Calculated properties

hexagonal La2O3 in P-3m1, Mg on La's site by DD-RSH-CAM => shortest Mg–O bond length, q = +2 1.96 angstrom, Δr(Mg) from the lattice site, q = +2 0.51 angstrom, shortest Mg–O bond length, q = +1 1.96 angstrom, Δr(Mg) from the lattice site, q = +1 0.51 angstrom, shortest Mg–O bond length, q = -1 2.01 angstrom, Δr(Mg) from the lattice site, q = -1 0.67 angstrom